Computed values

formula & space group & functional & net spin moment [Bohr magnetons per atom] \\
\hline
Eu$_{4}$PdPt & C2/m & optB88-vdW+U+SOC & 4.69 \\